Calculated properties

Compound	Space group	Functional	Remark	Result
SrPdAl4	Pmma	r²SCAN	-	compression modulus 56 GPa
Zn(HSeO3)2·4H2O	#15	r2SCAN+rVV10 shifted to the HSE06 gap	-	refractive index in the long-wavelength limit 1.61; ion-clamped dielectric constant 2.61; real part of the complex refractive index at 589 nm 1.63; birefringence Δn at long wavelengths 0.074; birefringence value (Δn) at λ = 589 nm 0.079; V-number 50
K6MgTe4	P63mc	r2SCAN+rVV10	-	V_zz at the Mg nucleus 0.09 ×10²¹ V/m²; (V_xx − V_yy)/V_zz at the Mg site 0.00; Mg quadrupolar coupling constant C_Q (absolute value) 0.433 MHz; highest-frequency Mg NQR line 0.130 MHz
Li3La2NpS6	C2/m	r²SCAN	-	hole mass 7° off [10−1] 11 m₀; hole effective mass along b 17 m₀; hole mass 12° off [101] 23 m₀
Ti5Sn3N	#193	r²SCAN	-	V_zz at the Sn nucleus -17.6 ×10²¹ V/m²; (V_xx − V_yy)/V_zz at the Sn site 0.59; V_zz at the N nucleus -1.13 ×10²¹ V/m²; (V_xx − V_yy)/V_zz at the N site 0.00; N quadrupolar coupling constant C_Q (absolute value) 0.561 MHz; highest-frequency N NQR line 0.421 MHz
Ba2CaUS6	P21/c	r2SCAN+rVV10	-	formation enthalpy -2.08 eV atom⁻¹
C26H16N8O4	#2	r2SCAN+rVV10 shifted to the HSE06 gap	-	computed absorption onset relative to the band gap 0.14 eV; direct absorption edge (α = 10 μm⁻¹) 2.32 eV; α_dir(589 nm) 0.00 per μm; ideal PCE at 0.5 μm absorber thickness (direct transitions only) 15.4 %
Fe3GeC	#15	r²SCAN	metallic, and in good metals electrons carry most of the heat	Pugh's ratio B/G 2.61; longitudinal speed of sound 5.55 km s⁻¹; v_t 2.80 km s⁻¹; mean sound velocity v_m 3.14 km s⁻¹; Debye temp. 417 K; minimum lattice thermal conductivity 1.2 W m⁻¹ K⁻¹
BaAg2F6	#15	r²SCAN	-	electron m* at 25° relative to the a–b plane normal 16 m₀
AgAlF5	#71	HSE	-	computed smallest direct band-gap energy E_g,dir 2.77 eV
Pd7GeP2	I4/mmm	r²SCAN	-	formation enthalpy -0.45 eV atom⁻¹
CaGe	Cmcm	r²SCAN	-	reflectance at 450 nm 43 %; reflectance at 550 nm 43 %; reflectance at 633 nm 35 %; reflectance at 650 nm 35 %
TaMnNiPt	#47	r²SCAN	metallic, and in good metals electrons carry most of the heat	Pugh's ratio B/G 1.85; longitudinal speed of sound 4.99 km s⁻¹; v_t 2.80 km s⁻¹; mean sound velocity v_m 3.11 km s⁻¹; Debye temp. 386 K; minimum lattice thermal conductivity 1.0 W m⁻¹ K⁻¹
Nb3VSn2C2	#156	r²SCAN	-	formation enthalpy -0.45 eV atom⁻¹
Pb7SBr12	R-3	r2SCAN+rVV10	-	computed smallest same-k valence-to-conduction gap with SOC 1.88 eV
C10H16N6S	P-1	r2SCAN+rVV10	-	volume 8.8 Å³/atom
NiPt	#65	r²SCAN	-	Ni 3d electron count per atom (filled states) 8.8; mean energy of the filled nickel 3d states measured from the Fermi level -2.14 eV; Pt 5d electron count per atom (filled states) 9.0; mean energy of the filled platinum 5d states measured from the Fermi level -3.84 eV
Ti3WIr2	#123	r²SCAN	-	3d-projected local density of states at the Fermi level per eV per titanium atom 0.48; 5d-projected local density of states at the Fermi level per eV per tungsten atom 0.61; 5d-projected local density of states at the Fermi level per eV per iridium atom 0.58
CrTeSe	#11	r2SCAN+rVV10	-	maximum ρλ over the transport axes 35.4 ×10⁻¹⁶ Ω m²; spin polarisation of the current 11 %
Zr2NbPt	Ama2	r²SCAN	-	hyperbolic bandwidth 0.00 eV; ⟨ε_2^inter⟩ (800–2500 nm) 55
BaIrB	#64	r²SCAN	-	interband contribution to ε_2 at 3 eV 8.6; interband contribution to ε_2 at 5 eV 5.6
Y6Sb2Te3S	#12	r2SCAN+rVV10	-	shortest Y–S bond length 2.72 Å; shortest Y–Sb bond length 3.00 Å; shortest Y–Te bond length 3.05 Å
C20H10Cl2N2	C2/c	r2SCAN+rVV10	-	average C Bader charge 0.11 e; average H Bader charge 0.07 e; average N Bader charge -1.27 e; average Cl Bader charge -0.22 e
Ba3Au4As4	C2/m	r2SCAN+rVV10	-	5d-projected local density of states at the Fermi level per eV per barium atom 0.26; 5d-projected local density of states at the Fermi level per eV per gold atom 0.034; 4s-projected local density of states at the Fermi level per eV per arsenic atom 0.017; 4p-projected local density of states at the Fermi level per eV per arsenic atom 0.085